First-principles data

- SnSb (tin antimonide) in No. 187: rSCAN heat of formation 0.29 eV/atom
- Ta2ScLuO8 in No. 5, biaxially strained by -3% in the (001) plane: DFT (PBE) average volume per atom 11.4 Å^3/atom
- spinel CdY2S4, at 1.5 gigapascals: DFT (r2SCAN) lowest q = 0 optical phonon frequency ν_opt (minus sign if imaginary) 57.65 1/cm, mean clamped-ion dielectric constant 5.566, long-wavelength refractive index n_∞ averaged over polarisation directions 2.359, birefringence (n_e − n_o) 0.000
- ordered In0.5Ga0.5S in No. 6: GW (G0W0@PBE) theoretical minimum direct band gap 1.899 eV
- Zr6BSn2 in No. 189: PET-OMat-S (machine-learned potential) lowest q = 0 optical phonon frequency ν_opt (minus sign if imaginary) 95.05 1/cm
- vacancy-ordered double perovskite cesium hexachlorotellurate(IV): DFT (r2SCAN) cell length a 10.57 Å, calculated density 3.406 g/cm3, average nearest-neighbor distance 2.820 Å, shortest Cs–X distance (X in the first shell) 3.739 Å, distance from cesium to the furthest atom in its first coordination sphere 3.739 Å [expt.: a = 10.45 Å (J1_1 (K2PtCl6 type)), density = 3.5 g/cm³ (K2PtCl6 type, 298 K, pycnometry in CCl4)]
- NiCrSb in No. 189: PET-OMat-S (machine-learned potential) average volume per atom 16.3 Å^3/atom
- MgTiO3 (magnesium titanium trioxide) in No. 160: rigid-ion Morse (force field) lowest q = 0 optical phonon frequency ν_opt (minus sign if imaginary) 95.02 1/cm